First-principles data

MnPd₂PtO₆ [Cmmm]; MACE-MPA-0 (machine-learned potential); lowest Γ-point phonon frequency excluding acoustic modes (imaginary reported as negative) 111.1 cm-1
AlBiO₃ [C2/m], -1% equibiaxial strain in (001); r2SCAN; lowest Γ-point phonon frequency excluding acoustic modes (imaginary reported as negative) 74.28 cm-1
Li₂SrPbP₂ [P3̄m1]; SevenNet-l3i5 (machine-learned potential); lowest Γ-point phonon frequency excluding acoustic modes (imaginary reported as negative) 61.03 cm-1
MgTlAs [P4/nmm]; PET-OMAD-S (machine-learned potential); lowest Γ-point phonon frequency excluding acoustic modes (imaginary reported as negative) 43.30 cm-1